Formula & Space group & System & Functional & Remark & Result \\
\hline
Cu3SbTe4 & No. 121 & point defect Ag_{Cu} (site 2 of 2), sublattice concentration 1/12 & rev-vdW-DF2 & doubtful: it includes the strain energy of another functional's geometry & substitution energy 0.1 eV \\
Br6K2Os & No. 12 & - & optPBE-vdW & - & density of states within about 0.2 eV of the Fermi level 0.644 states/eV per atom; spin polarisation near the Fermi level -99.83 %; largest spin moment on one atom 1.427 μB \\